Computed values

GGA-PBEsol run on orthorhombic K2CuPbN6O12 in Fmmm, orthorhombic, v_N^0 center, 44-atom cell finished: avg. 1NN radial relaxation around the defect (+ outward, − inward) = -0.626 Å, maximum atomic displacement in the host lattice = 1.163 Å
r²SCAN run on trigonal rubidium lithium rhodium hydride Rb2LiRhH6 in P-3m1, trigonal, v_Rh^0 center, 60-atom cell finished: avg. 1NN radial relaxation around the defect (+ outward, − inward) = 0.106 Å, maximum atomic displacement in the host lattice = 0.202 Å